Computed values

Calculations on C4 S1 Se1 Te2 Tl8 (R3m, #160) with PBEsol yield a volume per atom of 25.0 A^3/atom.